Simulation summary

bare W(110), HfCl4 adsorbed on a full inhibitor layer of butylamine (bound by BuNH2 → C4H10N* + ½ H2; 6.1 per nm²), less one molecule per cell,, 1.48 nm² cell | r2SCAN+rVV10 | closest Hf···H contact, Hf of the molecule to H of an inhibitor 3.28 Å | Hf height of the precursor above the pristine layer's top heavy atom 2.3 Å | net Bader charge of the adsorbed molecule -0.04 e